Calculated properties

When the neutral Ta vacancy in cubic RuTa3 [No. 223] (32-site supercell) is calculated with r²SCAN+SOC, the near-Fermi-level density of states (DOS, window half-width ≈ 0.4 eV) is 0.687 states/eV per atom.

We ran r2SCAN on monoclinic ordered MgGeSe1.5Te1.5 [No. 8] and found that its near-Fermi-level density of states (DOS, window half-width ≈ 0.4 eV) is 0.135 states/eV per atom.

When a neutral Ti-on-Rh antisite in trigonal PRhTi [No. 157] (27-site supercell) is calculated with r2SCAN, the near-Fermi-level density of states (DOS, window half-width ≈ 0.4 eV) is 0.620 states/eV per atom.

When an Ag atom occupying a Pt lattice site (10-fold site) in orthorhombic MoPt2Si3 [No. 26] (sublattice concentration 1/8) is calculated with optPBE-vdW, the near-Fermi-level density of states (DOS, window half-width ≈ 0.4 eV) is 0.257 states/eV per atom.

We ran optPBE-vdW on a Ga atom occupying a Sn lattice site in cubic NbNi2Sn [No. 225] (sublattice concentration 1/8) (remark: doubtful) and found that its near-Fermi-level density of states (DOS, window half-width ≈ 0.4 eV) is 0.608 states/eV per atom.

When a Rh atom occupying a Co lattice site in tetragonal CoIrSi2Sr [No. 119] (sublattice concentration 1/5) is calculated with PBEsol, the near-Fermi-level density of states (DOS, window half-width ≈ 0.4 eV) is 0.400 states/eV per atom.

When a Zr atom occupying a La lattice site in cubic Al4LaSc [No. 216] (12.5% Zr-doped) is calculated with r2SCAN (remark: doubtful: the k-mesh, or the interpolation on it, may be too coarse), the near-Fermi-level density of states (DOS, window half-width ≈ 0.4 eV) is 0.526 states/eV per atom.

We ran HSE06 on tetragonal C5TaTi4 [No. 87] and found that its near-Fermi-level density of states (DOS, window half-width ≈ 0.4 eV) is 0.154 states/eV per atom.

When a Cd atom occupying a Mn lattice site in Heusler Co2MnSi (25% Cd-doped) is calculated with LDA, the near-Fermi-level density of states (DOS, window half-width ≈ 0.4 eV) is 0.555 states/eV per atom, the spin polarization near the Fermi level is 24.90 %, the total spin moment m_s of the cell is 15 Bohr magnetons and the maximum site-projected spin moment is 2.670 Bohr magnetons.

When CuAgAl12 [C2/m] is calculated with PBEsol, the near-Fermi-level density of states (DOS, window half-width ≈ 0.4 eV) is 0.369 states/eV per atom and the enthalpy of mixing ΔH_mix from the R-3m end members AgAl6 and CuAl6 is 5.026 meV/atom.

We ran r²SCAN+SOC on orthorhombic Al3BaCu2 [No. 63] and found that its near-Fermi-level density of states (DOS, window half-width ≈ 0.4 eV) is 0.263 states/eV per atom.

We ran PBEsol on orthorhombic Ag2F8GaNi [No. 65] and found that its near-Fermi-level density of states (DOS, window half-width ≈ 0.4 eV) is 0.496 states/eV per atom, its spin polarization near the Fermi level is 0.33 % and its maximum site-projected spin moment is 1.109 Bohr magnetons.